DFT results

low-density amorphous structure of InGaZnO₄ at 4.75 grams per cubic centimetre, Ga atom (neighbours O at 1.85, 1.91 and 1.96 Å; H at 1.54 Å; nearest metal Zn at 3.19 Å; 1.54 Å from the defect) at interstitial H (charge -1; as H on metal; nearest metals Ga at 1.5 Å, Ga at 3.6 Å, Ga at 3.6 Å and Zn at 3.9 Å) by LAK on r2SCAN geometries (remark: such values missed their lab check; a learned potential made the glass; usually not the lowest form at this charge) => ⁷¹Ga quadrupolar coupling constant C_Q -31.8 MHz, quadrupole asymmetry parameter η 0.35